1. monoclinic CrPdSe4 (P2/m, #10), spins antiparallel between neighbouring (100) planes: HSE06 magnetization M 0.00 Bohr magnetons per atom
2. monoclinic VNb4TaC3 (Cm, #8): SevenNet-0 (machine-learned potential) (remark: without LO-TO splitting) highest-frequency Γ mode without LO–TO splitting 619 cm^-1
3. monoclinic Ta6ZrC7 (C2/m, #12), +2% isotropic strain within the (001) plane: SCAN density of states within about 0.4 eV of the Fermi energy 0.295 states/eV per atom
4. monoclinic VZrHfS6 (Cm, #8), spins antiparallel between neighbouring (001) planes: HSE06+D3(BJ) highest spin magnetic moment among all atomic sites 1.111 Bohr magnetons
5. MoCr4Zn (F-43m): PBEsol lowest Γ-point phonon frequency excluding acoustic modes (imaginary reported as negative) 178.0 cm^-1
6. rhombohedral Cu3Pt4 (R3, #146): PET-MAD-S 1.6 (machine-learned potential) volume 13.9 Å³/atom
7. Ba4CaO5 (I4/m): PBEsol volume 19.2 Å³/atom
8. triclinic C9H7P3 (P-1, #2): rVV10 volume 12.9 Å³/atom
9. tetragonal FeW2B2 (P4/mbm, #127), uniaxial strain ε = +1.5% along [001]: LDA volume 10.1 Å³/atom
10. C9H8BrNO2 (P-1), at 8 GPa: HSE06+D3 maximum first-shell H–neighbour separation r_max 1.084 angstrom, change in cell volume -24.58 %
11. trigonal SnHfS2Te2 (P-3m1, #164), -1% isotropic strain within the (0001) plane: r2SCAN+D3(BJ) strain component in the direction normal to (0001) 0.699 %
12. Pt3AgCu4 (P2/m): PET-OMat-S (machine-learned potential) VRH shear modulus G 58.79 GPa, modulus of elasticity (Hill average) 157.9 GPa, Poisson's ratio (Hill) 0.343, aggregate compressional wave velocity VP 4.199 km s⁻¹, S-wave velocity of the polycrystalline material 2.051 km s⁻¹, Debye characteristic temperature from elastic data 284.1 K
13. tetragonal CuPt5P (P4/mmm, #123), -0.75% isotropic strain within the (001) plane: vdW-DF-C09 volume 14.7 Å³/atom
14. C3S8 (P-1): r2SCAN+rVV10 mh* (harmonic average over directions) 1.363 m_0
15. orthorhombic Cu5Rh2Ni (Pmmm, #47): r2SCAN density of states within about 0.2 eV of the Fermi energy 1.030 states/eV per atom
16. Mg2Hg2S3Te (R3m): r2SCAN calculated density 5.198 g cm⁻³, average nearest-neighbor distance 2.546 angstrom, lattice parameter a 4.238 angstrom, unit cell dimension c 41.50 angstrom, mean first-shell distance at the Mg site 2.592 angstrom